Simulation summary

Within N12, BaCu2InSe2S2 (Fmm2) is found to have a volume of 23.2 Å^3/atom. Within PET-OMAD-S (machine-learned potential), the lithium silver carbide LiAgC2 (P-6m2, hexagonal) is found to have a volume of 16.1 Å^3/atom.